crystal  system  theory  remark  Bader charge of the La atom [e]
La on Ru's site in a stack of amorphous Al2O3 between Ru(0001) electrodes  in the electrode's outer plane at interface 1, at a site bonded to 1 O + 9 Ru, 10.5×10¹³ per cm²  HSE06  one site in one model; run without spin  1.49